First-principles data

With MACE-MPA-0 (machine-learned potential), we obtain for SrCaHf2O6 (P4/mmm) a heat of formation of -3.5 eV atom⁻¹. Calculations on Nb5Pd (Cmmm) with r2SCAN yield a heat of formation of -0.1 eV atom⁻¹.